DFT results

Crystal & Space group & System & Theory & Remark & Result \\
\hline
amorphous In-Zn oxide (In:Zn = 1:3) & - & Zn atom (with a share of the trapped electrons; neighbours O at 1.90 and 2.05 Å; nearest metal Zn at 2.45 Å; 1.75 Å from the defect) at an O vacancy (charge 0; the missing O was bonded to 1 In and 3 Zn; nearest metals Zn at 1.8 Å, Zn at 1.9 Å, In at 2.2 Å, Zn at 2.8 Å and Zn at 3.4 Å) & r2SCAN ΔSCF & not checked against measurements; a learned potential made the glass & core-electron binding energy shift ΔCEBE of Zn 2p from the Zn mean in the defect-free film 0.32 eV \\
amorphous oxide of Ga and Zn in the atomic ratio 1:2 & - & Zn atom (neighbours O at 1.91, 2.03 and 2.05 Å; H at 1.66 Å; nearest metal Zn at 2.55 Å; 1.66 Å from the defect) at an O vacancy holding two H (charge 0; as two H on metals; the missing O was bonded to 1 Ga and 3 Zn; nearest metals Ga at 1.7 Å, Zn at 2.2 Å, Zn at 2.4 Å, Zn at 2.5 Å and Zn at 3.3 Å) & HSE06 ΔSCF on r2SCAN geometries & not checked against measurements; a learned potential made the glass; includes a lasting rearrangement of the glass & core-electron binding energy shift ΔCEBE of Zn 2p from the Zn mean in the defect-free film 0.31 eV \\
amorphous Ga-Zn oxide (Ga:Zn = 1:5) & - & Zn atom (neighbours O at 1.97, 1.99 and 2.03 Å; H at 1.56 Å; nearest metal Zn at 2.90 Å; 1.56 Å from the defect) at interstitial H (charge -1; as H on metal; nearest metals Zn at 1.6 Å, Ga at 2.6 Å, Zn at 2.7 Å, Zn at 3.0 Å and Ga at 3.0 Å) & HSE06 ΔSCF on r2SCAN geometries & not checked against measurements; a learned potential made the glass; usually not the lowest form at this charge; includes a lasting rearrangement of the glass; without the cell's charged background, about 0.2 eV higher per unit of positive charge & core-electron binding energy shift ΔCEBE of Zn 2p from the Zn mean in the defect-free film -0.05 eV \\
amorphous oxide of In and Zn in the atomic ratio 1:5 & - & Zn atom (with a share of the trapped electrons; neighbours O at 1.96, 2.02 and 2.04 Å; nearest metal In at 2.55 Å; 2.52 Å from the defect) at an O vacancy holding one H (charge -1; as H on metal; the missing O was bonded to 4 Zn; nearest metals Zn at 1.9 Å, Zn at 1.9 Å, Zn at 2.0 Å, Zn at 2.5 Å and In at 3.0 Å) & HSE06 ΔSCF on r2SCAN geometries & not checked against measurements; a learned potential made the glass; it may ionize in a larger cell; metals trap two of the electrons, and in HSE06 such forms are almost never as stable as charge +1; without the cell's charged background, about 0.2 eV higher per unit of positive charge & core-electron binding energy shift ΔCEBE of Zn 2p from the Zn mean in the defect-free film 0.14 eV \\
amorphous oxide with a metal composition of In:Ga:Zn = 1:1:4 & - & Zn atom (neighbours O at 1.94, 2.00, 2.09 and 2.20 Å; H at 1.81 Å; nearest metal Zn at 2.82 Å; 1.81 Å from the defect) at interstitial H (charge -1; as H on metal; nearest metals Zn at 1.8 Å, Ga at 1.8 Å, Zn at 2.2 Å, Zn at 2.5 Å and Zn at 2.7 Å) & LAK ΔSCF on r2SCAN geometries & not checked against measurements; a learned potential made the glass; usually not the lowest form at this charge; without the cell's charged background, about 0.2 eV higher per unit of positive charge & core-electron binding energy shift ΔCEBE of Zn 2p from the Zn mean in the defect-free film 0.13 eV \\
amorphous oxide with a metal composition of In:Ga:Zn = 1:3:6 & - & Zn atom (neighbours O at 1.90, 1.90 and 2.00 Å; H at 1.63 Å; nearest metal Zn at 2.82 Å; 1.63 Å from the defect) at interstitial H (charge -1; as H on metal; nearest metals Zn at 1.6 Å, Zn at 1.7 Å, Zn at 2.8 Å, Zn at 2.8 Å and Ga at 2.9 Å) & r2SCAN ΔSCF & not checked against measurements; a learned potential made the glass; usually not the lowest form at this charge; includes a lasting rearrangement of the glass; without the cell's charged background, about 0.2 eV higher per unit of positive charge & core-electron binding energy shift ΔCEBE of Zn 2p from the Zn mean in the defect-free film -0.30 eV \\
amorphous oxide with a metal composition of In:Ga:Zn = 4:1:1 & - & random atom, no defects introduced & HSE06 ΔSCF on r2SCAN geometries & not checked against measurements; a learned potential made the glass & average Zn 2p chemical shift from the mean zinc binding energy in the defect-free film (14 sites) -0.08 eV; E$_b$(Zn 2p, lowest of 14 sites) − E$_b$(Zn 2p, defect-free film mean) -0.37 eV; Zn 2p BE shift vs. the defect-free film's Zn mean (highest of 14 sites) 0.31 eV; intersite spread in the chemical shift of the Zn 2p photoelectron binding energy (1σ, 14 sites) 0.23 eV; Zn 2p core-level shift (CLS) averaged over the 8 sites with 4 O as bonded neighbours and referenced to the mean Zn binding energy in the defect-free film 0.01 eV; Zn 2p core-level shift (CLS) averaged over the 6 sites with 5 O as bonded neighbours and referenced to the mean Zn binding energy in the defect-free film -0.19 eV \\
amorphous In-Ga-Zn oxide (In:Ga:Zn = 1:2:1) & - & Zn atom (neighbours O at 1.89, 1.97, 1.98 and 2.00 Å; nearest metal Zn at 2.66 Å), defect-free, quenched sample 7 & HSE06 ΔSCF on r2SCAN geometries & not checked against measurements; a learned potential made the glass & core-electron binding energy shift ΔCEBE of Zn 2p from the Zn mean in the defect-free film 0.15 eV \\
amorphous Ga-Zn oxide (Ga:Zn = 1:1) & - & Zn atom (with a share of the trapped electrons; neighbours O at 1.93, 2.13 and 2.21 Å; nearest metal Ga at 2.39 Å; 1.84 Å from the defect) at an O vacancy (charge 0; the missing O was bonded to 2 Ga and 1 Zn; nearest metals Ga at 1.4 Å, Zn at 1.8 Å, Ga at 2.0 Å, Zn at 3.1 Å and Zn at 3.2 Å) & LAK ΔSCF on r2SCAN geometries & not checked against measurements; a learned potential made the glass & core-electron binding energy shift ΔCEBE of Zn 2p from the Zn mean in the defect-free film 0.05 eV \\
amorphous oxide of Ga and Zn in the atomic ratio 5:1 & - & Zn atom (with a share of the trapped electrons; neighbours O at 1.96, 2.01 and 2.04 Å; nearest metal Ga at 2.54 Å; 2.29 Å from the defect) at interstitial H (charge -1; as a hydroxyl; nearest metals Zn at 2.3 Å, Ga at 2.3 Å, Ga at 2.4 Å, Ga at 2.7 Å and Ga at 3.0 Å) & LAK ΔSCF on r2SCAN geometries & not checked against measurements; a learned potential made the glass; metals trap two of the electrons; includes a lasting rearrangement of the glass; without the cell's charged background, about 0.2 eV higher per unit of positive charge & core-electron binding energy shift ΔCEBE of Zn 2p from the Zn mean in the defect-free film -0.43 eV \\
beta-Ga2O3 & C2/m & Cl on O's site next to Zn on Ga's site, charge 0, on the O site with 3 Ga at 1.84 to 1.94 Å and the Ga site with 4 O at 1.84 to 1.87 Å, atom: Zn with 3 O at 1.86 to 1.89 Å and 1 Cl at 2.35 Å, part of the defect & PBEsol ΔSCF on r2SCAN geometries & such values missed their lab check, which had only other elements & Zn 2p BE shift referenced to the zinc-on-gallium defect with charge -1 0.99 eV \\
non-crystalline InGaZnO$_4$ & - & Zn atom (neighbours O at 1.93, 1.94 and 1.94 Å; H at 1.66 Å; nearest metal Zn at 2.80 Å; 1.66 Å from the defect) at an O vacancy with one H 2.4 Å away (charge -1; as H on metal; the missing O was bonded to 3 In and 1 Ga; the metals nearest to the vacant site are Ga at 1.4 Å, In at 1.9 Å, In at 2.1 Å, In at 2.5 Å and Ga at 3.4 Å) & HSE06 ΔSCF on r2SCAN geometries & not checked against measurements; a learned potential made the glass; it may ionize in a larger cell; metals trap two of the electrons, and in HSE06 such forms are almost never as stable as charge +1; without the cell's charged background, about 0.2 eV higher per unit of positive charge & core-electron binding energy shift ΔCEBE of Zn 2p from the Zn mean in the defect-free film -0.11 eV \\